Simulation summary

crystal; system; functional; zero-point correction to the activation barrier (from the adsorbed state) [eV]; zero-point correction to the transition-state energy (relative to the separated reactants) [eV]; zero-point correction to the adsorption energy before reaction [eV]
α-cristobalite SiO2(101) slab with 4.9 single Si–OH groups per square nanometer of surface; "reaction O-Zr(NEtMe)3* + N2H4 → O-Zr(NEtMe)2(NHNH2)* + HNEtMe (co-reactant's ligand exchange; following O-H* + Zr(NEtMe)4 → O-Zr(NEtMe)3* + HNEtMe; the grafted Zr is bonded to one O and one OH of the surface), A_cell = 1.63 nm²"; r2SCAN+rVV10; -0.08; -0.05; 0.03